HSE12 run on BiNaTe2 (R-3m) (remark: without LO-TO splitting) finished: ω_max(Γ) = 146 1/cm
DFT-LDA run on CrHf6In3Nb2 (Cmmm) (remark: doubtful: it includes the strain energy of another functional's geometry) finished: ΔE_mix vs. P4/mmm Hf2CrIn and P4/mmm Hf2NbIn = 17.13 meV atom⁻¹